According to DFT-r2SCAN, Bi1 Li1 O6 Sc2 (space group R3) has a one-third of the trace of the high-frequency dielectric tensor of 4.535, a long-wavelength refractive index n_∞ averaged over polarisation directions of 2.130 and a birefringence (n_e − n_o) of -0.069.
At the DFT-r2SCAN level, Fr2Li2Hg2TeSe3 (space group C2) (remark: doubtful) shows a one-third of the trace of the high-frequency dielectric tensor of 6.050 and a long-wavelength refractive index n_∞ averaged over polarisation directions of 2.460.
At the DFT-PBEsol level, Ba1 Bi1 Lu1 O6 Sr1 (space group F-43m) shows a one-third of the trace of the high-frequency dielectric tensor of 4.965, a long-wavelength refractive index n_∞ averaged over polarisation directions of 2.228 and a birefringence (n_e − n_o) of 0.000.
According to AK13, Mg3 Pb1 Se2 Te2 (space group Amm2) has a one-third of the trace of the high-frequency dielectric tensor of 5.199 and a long-wavelength refractive index n_∞ averaged over polarisation directions of 2.280.
According to DFT-r2SCAN, Sr5MgSe5S (space group Cm) has a one-third of the trace of the high-frequency dielectric tensor of 4.829 and a long-wavelength refractive index n_∞ averaged over polarisation directions of 2.197.
At the DFT-PBEsol level, Al2 As1 In4 P5 (space group P3m1) (remark: doubtful) shows a one-third of the trace of the high-frequency dielectric tensor of 10.60 and a long-wavelength refractive index n_∞ averaged over polarisation directions of 3.256.
According to DFT-r2SCAN, As1 Ca1 Mg1 N3 (space group P21) has a one-third of the trace of the high-frequency dielectric tensor of 4.564 and a long-wavelength refractive index n_∞ averaged over polarisation directions of 2.136.
According to DFT-PBEsol, Cl1 F1 H1 Na1 (space group Pmn21) has a one-third of the trace of the high-frequency dielectric tensor of 2.225 and a long-wavelength refractive index n_∞ averaged over polarisation directions of 1.492.